V₂PtSi₂ [Immm], cell parameters taken from V₂NiSi₂ | PET-OMat-S (machine-learned potential) (remark: without LO-TO splitting) | highest-frequency Γ mode without LO–TO splitting: 664 cm^-1
hexagonal tungsten monocarbide, under uniaxial strain of +1.6% in the [0001] direction | rev-vdW-DF2 (remark: without LO-TO splitting) | highest-frequency Γ mode without LO–TO splitting: 598 cm^-1
Na₂MoOF₅ [I4mm] | DFT-r2SCAN (remark: without LO-TO splitting) | highest-frequency Γ mode without LO–TO splitting: 955 cm^-1
Ba₃CuN₂O [P4/mmm] | DFT-HSE06 (remark: without LO-TO splitting) | highest-frequency Γ mode without LO–TO splitting: 644 cm^-1
ScZrAl₄ [F-43m] | DFT-r2SCAN (remark: without LO-TO splitting) | highest-frequency Γ mode without LO–TO splitting: 484 cm^-1
Cu₂ZnSnS₃Se [P1], under uniaxial strain of +1% in the [010] direction | PET-OMAD-S+D3(BJ) (machine-learned potential) (remark: without LO-TO splitting) | highest-frequency Γ mode without LO–TO splitting: 341 cm^-1
Cr₂Ta₂C₃ [C2/m] | DFT-PBEsol (remark: without LO-TO splitting) | highest-frequency Γ mode without LO–TO splitting: 780 cm^-1
TaRhNi₄ [F-43m], (001) biaxial strain, ε = -1.5% | SevenNet-0 (machine-learned potential) (remark: without LO-TO splitting) | highest-frequency Γ mode without LO–TO splitting: 412 cm^-1
TlAlCl₂F₄ [C2/m], cell parameters taken from TlGaCl₂F₄ | DFT-r2SCAN (remark: without LO-TO splitting) | highest-frequency Γ mode without LO–TO splitting: 641 cm^-1
InSe (indium(II) selenide) [C2/m], (100) biaxial strain, ε = -0.75% | PET-MAD-S 1.6+D3(BJ) (machine-learned potential) (remark: doubtful: it relaxed to a cell whose proportions differ from the given one's by over 8%; without LO-TO splitting) | highest-frequency Γ mode without LO–TO splitting: 229 cm^-1; vs experimental value: unstrained InSe (γ (3R), R3m): highest zone-centre phonon 225 cm⁻¹ (single crystal, A1 nonpolar mode, Raman scattering)
Au₂AgNiIn₂ [C2], under biaxial strain of +3% in the (010) plane, other dimensions fixed | DFT-r2SCAN (remark: without LO-TO splitting) | highest-frequency Γ mode without LO–TO splitting: 182 cm^-1
ScPd₄CuGa₂ [P4/mmm] | DFT-HSE06 (remark: without LO-TO splitting) | highest-frequency Γ mode without LO–TO splitting: 280 cm^-1
In2Te [Cmcm], +2% biaxial strain in the (100) plane, other dimensions held | PET-OMAD-S (machine-learned potential) (remark: without LO-TO splitting) | highest-frequency Γ mode without LO–TO splitting: 107 cm^-1
Ba₄Ag₂AsP [P2/m] | DFT-r2SCAN (remark: without LO-TO splitting) | highest-frequency Γ mode without LO–TO splitting: 197 cm^-1
LaSeO₃F [P-1], under uniaxial strain of -3% in the [001] direction | DFT-PBEsol (remark: without LO-TO splitting) | highest-frequency Γ mode without LO–TO splitting: 824 cm^-1
CsGeF₃ [R3c] | SevenNet-0 (machine-learned potential) (remark: without LO-TO splitting) | highest-frequency Γ mode without LO–TO splitting: 433 cm^-1
In₂Al₂AsSb₃ [R3m] | DFT-PBEsol (remark: without LO-TO splitting) | highest-frequency Γ mode without LO–TO splitting: 345 cm^-1
TaCr₇ [I4/mmm] | DFT-HSE06 (remark: without LO-TO splitting) | highest-frequency Γ mode without LO–TO splitting: 364 cm^-1
GaAlB₂N₄ [R3m], (0001) biaxial strain, ε = -1% | DFT-r2SCAN (remark: without LO-TO splitting) | highest-frequency Γ mode without LO–TO splitting: 1168 cm^-1
Pd₅Li [Cmmm] | SevenNet-l3i5 (machine-learned potential) (remark: without LO-TO splitting) | highest-frequency Γ mode without LO–TO splitting: 317 cm^-1
SrNi₃ [R-3m] | DFT-r2SCAN (remark: without LO-TO splitting) | highest-frequency Γ mode without LO–TO splitting: 283 cm^-1
Ba₂SrWO₆ [Fm-3m] | DFT-HSE06 (remark: without LO-TO splitting) | highest-frequency Γ mode without LO–TO splitting: 865 cm^-1
Te₂O₃F₂ [P-1], (001) biaxial strain, ε = +1% | PET-MAD-S 1.6+D3(BJ) (machine-learned potential) (remark: without LO-TO splitting) | highest-frequency Γ mode without LO–TO splitting: 733 cm^-1
HfZrCu [P4/nmm] | MACE-MPA-0 (machine-learned potential) (remark: without LO-TO splitting) | highest-frequency Γ mode without LO–TO splitting: 176 cm^-1
SbFeO₃ [Pm] | DFT-HSE06 (remark: not the ground state; without LO-TO splitting) | highest-frequency Γ mode without LO–TO splitting: 672 cm^-1
Zn₃TeN₄ [I-42m] | DFT-r2SCAN (remark: without LO-TO splitting) | highest-frequency Γ mode without LO–TO splitting: 680 cm^-1
SrAlSnH [P3m1] | PET-OMat-S+D3(BJ) (machine-learned potential) (remark: without LO-TO splitting) | highest-frequency Γ mode without LO–TO splitting: 1309 cm^-1
Cd₃Zn₃SeTe₅ [P3m1], under uniaxial strain of +3% in the [0001] direction | PET-MAD-S 1.6+D3(BJ) (machine-learned potential) (remark: without LO-TO splitting) | highest-frequency Γ mode without LO–TO splitting: 214 cm^-1
Mo₃IrAgAl₃ [P3m1] | PET-OMAD-S (machine-learned potential) (remark: without LO-TO splitting) | highest-frequency Γ mode without LO–TO splitting: 352 cm^-1
HgB2C8N8 [P-3m1], +3% biaxial strain in the (0001) plane, other dimensions held | r²SCAN+D3(BJ) (remark: without LO-TO splitting) | highest-frequency Γ mode without LO–TO splitting: 2327 cm^-1
ScGeSbSe₄ [R3m] | DFT (LDA) (remark: without LO-TO splitting) | highest-frequency Γ mode without LO–TO splitting: 277 cm^-1
Sn3InO [Pm-3m], -1% biaxial strain in the (001) plane | SevenNet-l3i5 (machine-learned potential) (remark: without LO-TO splitting) | highest-frequency Γ mode without LO–TO splitting: 84 cm^-1